Calculated properties

At the DFT (r2SCAN) level, MnCo₃Ge₂ [Pmma, #51] shows a volume of 12.0 Å³ per atom.
According to DFT (r2SCAN), ZrTa₃C₄ [Cmmm, #65] has a bulk modulus of 312 GPa.